According to r2SCAN+D4, TiTe5 (space group Cmcm) has a cell volume per atom of 32.3 A^3/atom. According to TASK, CaBe2P2 (space group P-3m1) has a TASK-calculated energy separation between the lowest direct gap and the fundamental gap of 0.94 eV. Experiment gives KPbPS4 (orthorhombic) a density of 3.665 g/cm³ (single crystal, calculated from lattice parameters, X-ray). At the r2SCAN+rVV10 level, KPbPS4 (space group Pnma) shows a density of 3.77 g/cm^3, an energy relative to competing phases of -30 meV/atom and a cohesion energy of 3.66 eV atom⁻¹. At the r2SCAN+rVV10 level, NaAlPH (space group P63mc) shows a lattice contribution to the thermal conductivity along a at 300 K (Boltzmann transport, r2SCAN functional) of 6.67 W/mK, a κph(300 K) parallel to b from the Peierls–Boltzmann equation at the r²SCAN level of 6.67 W/mK, a c-axis phonon thermal conductivity κph at T = 300 K (Boltzmann transport equation, r²SCAN meta-GGA) of 3.06 W/mK, a phonon mean free path at which the normalized cumulative κL reaches 0.5 (BTE with r2SCAN, T = 300 K) of 13.1 nm, a Tr(κL)/3 of the isotopically pure material at 300 K (BTE, r2SCAN functional) of 5.47 W/mK and a fractional four-phonon contribution to the inverse lifetime of heat-carrying phonons at 300 K from Boltzmann transport theory at the r2SCAN level of 30.6 %. According to r2SCAN, for the best-conducting or the mean polarisation, Ta2NiB2 (space group P4/mbm) (remark: above a zero of ε1 at 1.15 eV that is too damped to count) has an energy of the first plasmon for the polarisation of highest conductivity or averaged over polarisations of 22.26 eV. At the HSE06 level, Ag2CdSiSe3S (space group Pc) shows a calculated band gap of 1.92 eV. According to r²SCAN, half-Heusler ZrPtSn has an enthalpy of formation of -1.15 eV atom⁻¹. According to r²SCAN, SnSi2O6 (space group C2/c) has a shear modulus μ of 56 GPa and a Young's modulus of 140 GPa. At the r²SCAN level, Hf4Cd2O (space group C2/m) shows a magnetic moment of 0.00 Bohr magnetons per atom. At the perturbation theory (r2SCAN) level, CdZnTeSe (space group R3m) shows a high-frequency dielectric constant used as input to AMSET of 7.1. According to r²SCAN, TbCu3S3 (space group R-3) has an enthalpy of formation of -1.02 eV atom⁻¹. According to AMSET without the carriers' screening of phonons (r2SCAN's bands fitted to HSE06's, with spin-orbit coupling), stannite-type Cu2ZnSiTe4 has an AMSET-predicted Seebeck coefficient α at 600 K for 10¹⁹ cm⁻³ electron doping of -279 μV K⁻¹, an intrinsic electron–polar-phonon scattering rate at 600 K of 24.4 per ps, a POP share of the total electron scattering rate at 600 K (pure crystal) of 80 % and a σ (AMSET, ne = 10¹⁹ cm⁻³, T = 600 K) of 231 S/cm.